First-principles data

Task: estimate the r2SCAN meta-GGA result for BaSn3Ge (space group Cm).
Answer: formation energy -0.3 eV per atom

Q: What does r2SCAN meta-GGA give for CuAsP (space group No. 14)?
A: The formation energy is -0.1 eV per atom.